DFT results

Task: estimate the DFT-PBE result for orthorhombic Ca2MgCdF8 in Pmm2 (remark: doubtful: the cell and its end members may not have kept one structure).
Answer: formation energy referenced to the Pmmn phases of CaCdF4 and CaMgF4 6.239 meV atom⁻¹